First-principles data

Calculations on a single Ni adatom on bare β-Mo2N(001) with rev-vdW-DF2 yield a closest N separation at the diffusion saddle point (lowest-barrier hop) of 1.82 Å, a h_TS of the easiest hop (zero at the clean surface's outermost atom) of 1.50 Å, a net Bader charge at the saddle point of the lowest-energy hopping path of -0.03 e and an absolute Hirshfeld spin moment of the adatom at the saddle point of the easiest hop of 0.00 Bohr magnetons.
Calculations on one Cr adatom on a single-layer h-BN sheet with r2SCAN+rVV10 yield a closest N separation at the diffusion saddle point (lowest-barrier hop) of 2.99 Å, a h_TS of the easiest hop (zero at the clean surface's outermost atom) of 2.70 Å, a net Bader charge at the saddle point of the lowest-energy hopping path of 0.10 e and an absolute Hirshfeld spin moment of the adatom at the saddle point of the easiest hop of 5.67 Bohr magnetons.